First-principles data

With r²SCAN + SOC, we obtain for BiCaO$_{2}$Cl (space group #11) a r2SCAN+SOC band gap of 3.73 eV.